Compound & Symmetry & Case & Theory & Remark & Result \\
\hline
amorphous mixed oxide of indium, gallium and zinc in the atomic proportions 1:4:1 & - & Zn atom (with a share of the trapped electrons; neighbours O at 2.02, 2.04 and 2.04 Å; nearest metal In at 2.57 Å; 2.3 Å from the defect) at interstitial H (charge -1; as a hydroxyl; nearest metals Zn at 2.3 Å, Ga at 2.3 Å, In at 2.5 Å, Ga at 2.8 Å and Ga at 3.0 Å) & r2SCAN & such values missed their lab check; a learned potential made the glass; metals trap two of the electrons, and in HSE06 such forms are almost never as stable as charge +1 & electric quadrupole interaction constant C_Q(⁶⁷Zn) -10.1 MHz; EFG asymmetry parameter η 0.43 \\
Pt(001)/BaTiO3(001)/SrRuO3(001) capacitor, listed top to bottom, with SrO-ended SrRuO3 and tetragonal P4mm BaTiO3, in short circuit & - & 17 cation layers ending in TiO2, cubic perovskite SrRuO3 and fcc Pt coherently strained to the film, ideal abrupt interfaces, single-domain, P ↓ & r²SCAN+rVV10 & not checked against measurements; a band edge is near the Fermi level in r2SCAN+rVV10, so carriers may spill into the film & out-of-plane polarisation at the film centre normalised to the bulk value 95 % \\
cubic Y2O3 & Ia-3 & Ge on Y's site next to a vacancy of Y, charge -1, spin 1/2, on the Y site with 6 O at a mean 2.28 Å and the Y site with 6 O at a mean 2.28 Å, about C1 symmetry, nucleus: O with 2 Y at 2.21 to 2.22 Å, with the most spin & PBEsol on HSE06 geometries & this charge is never the stable one & a_iso(¹⁷O) -22.0 MHz; ¹⁷O anisotropic HFCC A_aniso (A∥ = A_iso + 2A_aniso) -105 MHz; ¹⁷O quadrupole coupling constant -12.9 MHz; Voronoi spin population of the atom 0.736 electrons \\
CO2 adsorbed on bare monoclinic HfO2(001) & - & coverage 0.95 per nm², intact & ωB97M-V//r²SCAN+rVV10 & the surface is metastable, as it has a lower form & adsorption energy (negative if bound) -2.34 eV \\
lone Co adatom at a square-microfaceted A step on Re(0001) & - & - & r²SCAN+rVV10 & this method missed its lab check on metal adatoms; functionals disagree on its spin & E_ad at the lower side of the step edge (isolated-atom reference, negative = stable) -5.113 eV \\
Ga-Zn-O in the amorphous phase (Ga:Zn at. ratio 1:2) & - & O atom (bonded to 4 Zn; 3.99 Å from the defect) at interstitial H (charge -1; as H on metal; nearest metals Zn at 1.6 Å, Zn at 1.7 Å, Ga at 2.5 Å, Zn at 2.9 Å and Zn at 2.9 Å) & r2SCAN & not checked against measurements; a learned potential made the glass; usually not the lowest form at this charge; includes a lasting rearrangement of the glass; without the cell's charged background, about 0.2 eV higher per unit of positive charge; with the core hole its sign may differ & O 1s XPS binding energy shift (initial-state approximation) referenced to the mean of all O sites in the defect-free film -0.10 eV; initial-state contribution to the O 1s binding energy shift, referenced to the same atom with no defect present -0.08 eV \\
amorphous In-Ga-Zn oxide (In:Ga:Zn = 4:1:1) & - & Ga atom (neighbours O at 1.82, 1.83, 1.85 and 1.88 Å; nearest metal In at 3.04 Å), defect-free, quenched sample 7 & r²SCAN ΔSCF & not checked against measurements; a learned potential made the glass & Ga 2p core-level binding energy shift relative to the Ga average in the defect-free film -0.36 eV \\
fluorinated wurtzite ZnO(10-10) (F coverage 11.9 nm⁻²) & - & C atom (bonded to 3 H and Si; one of 3 alike) of intact adsorbed SiMe3(NMe2), adsorption density 0.75 nm⁻² & r²SCAN+rVV10 & the surface is metastable, as it has a lower form; a bond of the surface opens & d_C-H 1.09 Å; d_C-Si 1.86 Å; vertical distance above the highest heavy atom of the adsorbate-free surface 2.4 Å \\